DFT results

compound  system  method  remark  E_ads − E_ads(clean surface), positive if weaker [eV]
CH₃CH₂I on the Ru(0001) surface at a cod precoverage of 1.3 molecules nm⁻²  1.59 nm² cell, cod: 1,5-cyclooctadiene  RPBE//rev-vdW-DF2  the same calculation in rev-vdW-DF2 missed its lab check on clean surfaces; the clean surface's cell may differ in width  0.27
IrF₆ on Si-terminated IrSi(011) (cell axes b < a < c) pre-covered with 19.1 Ir/nm²  1.57 nm² of surface per periodic cell  RPBE//rev-vdW-DF2  the same calculation in rev-vdW-DF2 missed its lab check on clean surfaces; it may split as it lands; it binds differently on the clean surface  2.46
Al(CH₃)₃ adsorbed on the CH₃CH(CH₃)O-precovered Al-terminated Al₃Ti(110) surface (3.6 CH₃CH(CH₃)O/nm²)  1.4 nm² of surface per periodic cell  optB88-vdW//rev-vdW-DF2  the same calculation in rev-vdW-DF2 missed its lab check on clean surfaces; an adsorbed state may be short-lived; it binds differently on the clean surface  0.33
C2H5 adsorbed on Ir(111) precovered with 2.5 Me-amd per nm²  1.61 nm² cell, Me-amd: N,N'-dimethylacetamidinate  RPBE//rev-vdW-DF2  the same calculation in rev-vdW-DF2 missed its lab check on clean surfaces; the clean surface's cell may differ in width  0.44
CH₃CHOH on the (111) face of rhodium precovered by N,N′-dimethylacetamidinate at 2.5 per nm²  1.57 nm² cell, Me-amd: N,N'-dimethylacetamidinate  RPBE//rev-vdW-DF2  the same calculation in rev-vdW-DF2 missed its lab check on clean surfaces; the clean surface's cell may differ in width  0.56
SiCl₄ adsorbed on the C₆H₆-precovered, Si-terminated C54-TiSi₂(111) surface (1.7 C₆H₆/nm²)  1.82 nm² of surface per periodic cell  r2SCAN+rVV10//rev-vdW-DF2  the same calculation in rev-vdW-DF2 missed its lab check on clean surfaces; the clean surface's cell may differ in width  -0.09
Si₃H₈ on Co/Si-terminated CoSi(100) with preadsorbed acac (2.6 nm⁻²)  1.56 nm² cell, acac: acetylacetonate  RPBE//rev-vdW-DF2  the same calculation in rev-vdW-DF2 missed its lab check on clean surfaces; an adsorbate has partly split; it may split as it lands; an adsorbed state may be short-lived; the clean surface's cell may differ in width  1.80
SiH₃SiHSiH₃ on CoSi₂(111), Si termination, precovered with 3.4 (EtCp) per nm²  1.49 nm² of surface per periodic cell  rev-vdW-DF2  this method missed its lab check on clean surfaces; an adsorbate has partly split; a bond is so stretched that an adsorbate may be little more than its pieces; an adsorbed state may be short-lived; the layer has a lower arrangement that the search missed; the clean surface was searched harder than the layer; the clean surface's cell may differ in width  2.10
Al(CH3)2Cl adsorbed on Al-terminated RuAl(100) precovered with 2.5 Me-amd per nm²  1.61 nm² cell, Me-amd: N,N'-dimethylacetamidinate  rev-vdW-DF2  this method missed its lab check on clean surfaces; the clean surface's cell may differ in width  0.37
Ni(iPr-amd)2 adsorbed on Ni/Si-terminated NiSi(111) precovered with 7.8 Ni per nm²  1.54 nm² cell, iPr-amd: N,N'-diisopropylacetamidinate  optB88-vdW//rev-vdW-DF2  the same calculation in rev-vdW-DF2 missed its lab check on clean surfaces; the surface itself rearranges; close to its periodic image, so may depend on the cell's size; it binds differently on the clean surface  -0.75
ScI₃ on Al/Sc-terminated Al₃Sc(111) with 8.6 preadsorbed CH₃ per nm²  1.16 nm² of surface per periodic cell  optB88-vdW//rev-vdW-DF2  the same calculation in rev-vdW-DF2 missed its lab check on clean surfaces; it binds differently on the clean surface  1.94
MoCl₅ on Si-terminated tetragonal MoSi₂(112) with 6.5 CH₃ nm⁻² preadsorbed  1.24 nm² of surface per periodic cell  optB88-vdW//rev-vdW-DF2  the same calculation in rev-vdW-DF2 missed its lab check on clean surfaces; the surface itself rearranges; includes a transfer of charge that depends on the cell, and is probably overstated; it may split as it lands; an adsorbed state may be short-lived; the layer has a lower arrangement that the search missed; may include a further rebuilding of the surface; it binds differently on the clean surface  2.00
COOH* on (CH₃)₃CN-precovered Mo(110), 2.9 (CH₃)₃CN nm⁻²  1.75 nm² of surface per periodic cell  RPBE//rev-vdW-DF2  the same calculation in rev-vdW-DF2 missed its lab check on clean surfaces; the clean surface's cell may differ in width  0.61
adsorbed Si₂H₆ on the Ni-terminated δ-phase Ni₂Si(100) slab (lattice parameters b < a < c) with a preadsorbed Si coverage of 13.4 nm⁻²  1.05 nm² of surface per periodic cell  RPBE//rev-vdW-DF2  the same calculation in rev-vdW-DF2 missed its lab check on clean surfaces; it may split as it lands; it binds differently on the clean surface  2.31
SiH3CH3 adsorbed on Si-terminated NbSi2(10-12) precovered with 3.9 N(CH3)2 per nm²  1.53 nm² cell  r2SCAN+rVV10//rev-vdW-DF2  the same calculation in rev-vdW-DF2 missed its lab check on clean surfaces; an adsorbed state may be short-lived; it binds differently on the clean surface  0.60